Computed values

[HISS] AuCuCl₆ [R3̄, No. 148]: theoretical energy band gap = 1.33 eV
[optB86b-vdW] TiZrGe [Ima2, No. 46]: near-Fermi-level density of states (DOS, window half-width ≈ 0.2 eV) = 0.562 states/eV per atom
[PBEsol+DMFT] La2Mn2O3Te2 [I4/mmm], -0.8% biaxial strain in the (100) plane: largest screened d-shell local moment in the paramagnetic phase = 4.769 μB, max. instantaneous d moment = 4.794 μB
[r2SCAN] CaMgAg₄ [F4̄3m, No. 216]: electron-phonon coupling constant λ = 0.371, electron MFP at 300 K = 10.70 nm
[PET-OMat-S (machine-learned potential)] In₂GaN₂As [P3m1, No. 156], at the lattice parameters of In₂AlN₂As: frequency of the lowest Γ-point optical mode (negative values denote imaginary frequencies) = 22.94 1/cm
[HSE06] CoNi₂Ga [P4/mmm, No. 123], [001] axis strained uniaxially by -3%: net magnetic moment μ = 0.86 μ_B/atom
[r2SCAN+rVV10] MnSnS₄ [P2/m, No. 10], shear strain of +1.5% between the [010] and [001] directions: near-Fermi-level density of states (DOS, window half-width ≈ 0.2 eV) = 0.045 states/eV per atom, spin polarization near EF = 34.18 %, largest atomic spin magnetic moment = 3.203 μB, energy difference ΔE with respect to the unstrained lattice = 0.760 meV atom⁻¹, shearing stress = 0.785 GPa
[HSE06] CuAuSn [I4/mmm, No. 139], (001)-plane biaxial strain: +1.5% (remark: doubtful): energy difference ΔE with respect to the unstrained lattice = 3.933 meV atom⁻¹
[PBEsol] germanium diselenide [Pbcn, No. 60]: formation energy = -0.06 eV per atom; vs lab value: GeSe2 (phase not stated): formation enthalpy = -93.2 kJ/mol (single crystal, 298.15 K, mean of two discrepant calorimetric methods, uncertainty 12 kJ/mol, fluorine combustion)
[optB88-vdW] Ga₃AlN₃As [P3m1, No. 156], shear strain of +2.4% between the [11̄00] and [112̄0] directions: near-Fermi-level density of states (DOS, window half-width ≈ 0.2 eV) = 0.129 states/eV per atom
[PBEsol] Ti₃Ge [Cmcm, No. 63]: room-temperature resistivity = 60.8 uOhm cm
[HSE03] Sc₄PSe₃ [Pm3̄m, No. 221], (111)-plane biaxial strain: -2%: frequency of the lowest Γ-point optical mode (negative values denote imaginary frequencies) = 78.96 1/cm
[HISS] HfNiSi [P4/nmm, No. 129] (remark: without LO-TO splitting): ω_max(Γ) = 390 1/cm
[SevenNet-l3i5 (machine-learned potential)] HfPd₃Au₂ [Cmmm, No. 65]: formation energy = -0.58 eV per atom
[r2SCAN] TaAl2 [P4/mmm]: mean atomic volume = 21.1 Å3/atom
[r2SCAN] hexagonal titanium diboride: near-Fermi-level density of states (DOS, window half-width ≈ 0.2 eV) = 0.130 states/eV per atom
[optB86b-vdW] VFeSb [P6₃/mmc, No. 194], [11̄00] axis strained uniaxially by -3%: near-Fermi-level density of states (DOS, window half-width ≈ 0.2 eV) = 1.411 states/eV per atom
[SevenNet-l3i5 (machine-learned potential)] Cu₂PSe₄ [I4̄2m, No. 121] (remark: without LO-TO splitting): ω_max(Γ) = 368 1/cm
[PBEsol] Sc2NiAl [P4/mmm]: θD from elastic constants = 420.2 K
[r2SCAN] CaLiScIn [F4̄3m, No. 216] (remark: without LO-TO splitting): ω_max(Γ) = 280 1/cm
[r2SCAN] SrSi2-type barium disilicide, +2.4% (001) biaxial strain, out-of-plane dimension fixed: energy difference ΔE with respect to the unstrained lattice = 11.46 meV atom⁻¹, average in-plane stress (σxx + σyy)/2 (tensile > 0) = 2.828 GPa
[PBEsol] NiPd5 [P-62m]: incompressibility = 202 GPa
[TM] KBC [P6₃/mmc, No. 194] (remark: doubtful: the gap is so narrow that the bands may be crossed or inverted): theoretical lowest direct bandgap = 0.904 eV
[PBEsol+D3] Ga₂SiSe [I4̄2d, No. 122], (100)-plane biaxial strain: -0.5%: theoretical lowest direct bandgap = 1.098 eV
[r2SCAN] Y₂C₃N₆ [C2/m, No. 12]: formation energy = -1.01 eV per atom
[r2SCAN+D3(BJ)] Mg₂SiGePSb₃ [P1, No. 1]: mean atomic volume = 27.7 Å3/atom
[r2SCAN] Au₈SF₆ [R3̄, No. 148] (remark: without LO-TO splitting): ω_max(Γ) = 394 1/cm
[r2SCAN+D3(BJ)] KLu₂TaO₆ [C2/m, No. 12]: electron effective mass m* = 1.37 m0
[r2SCAN] La₂ScInO₆ [R3̄, No. 148] (remark: without LO-TO splitting): ω_max(Γ) = 675 1/cm
[HSE06] BeNaAgSiSe₄ [I4̄, No. 82], [110] axis strained uniaxially by -1.6%: theoretical energy band gap = 2.63 eV
[HSE06+D3(BJ)] ZrTiTe₄ [C2/m, No. 12], pressure: 2 GPa: mean atomic volume = 25.1 Å3/atom
[PET-MAD-S 1.6 (machine-learned potential)] YAgS2 [P-421m]: incompressibility = 70 GPa